{"compound": "CdTiO3", "space_group": "Pnma", "system": "(120) surface", "method": "DFT-r2SCAN", "γ_surf [J/m2]": 1.04}
{"compound": "Ta₂Ni₃Si Laves phase", "method": "DFT-r2SCAN", "G [GPa]": 131, "modulus of elasticity in tension [GPa]": 333}